First-principles data

LAK predicts that Ba$_{2}$TiTaO$_{6}$ (P4/mmm) (remark: doubtful: it includes the strain energy of another functional's geometry) has a formation enthalpy of -3.37 eV/atom.

MACE-MPA-0 (machine-learned potential) predicts that Ir$_{3}$Ga (Pm$\bar{3}$m) has a formation enthalpy of -0.08 eV/atom.

AM05 predicts that a 2D sheet of SrHfTe$_{6}$ has a formation enthalpy of -0.62 eV/atom.

vdW-DF-C09 predicts that cubic SrRuO3 (Pm-3m) (remark: doubtful) has a formation enthalpy of -2.09 eV/atom.

Experimentally, Na2S (Fm-3m) has a formation enthalpy of -364.8 kJ/mol (298 K). DFT-LDA predicts that antifluorite Na$_{2}$S has a formation enthalpy of -1.15 eV/atom.

DFT (PBE) gives Hf$_{2}$Ti$_{2}$MoN$_{5}$ (R3m) a formation enthalpy of -1.40 eV/atom.

DFT (PBEsol) predicts that TiWC (P3m1) has a formation enthalpy of -0.52 eV/atom.

DFT (PBEsol) predicts that AgAlCl4 (P-42c) has a formation enthalpy of -1.20 eV/atom.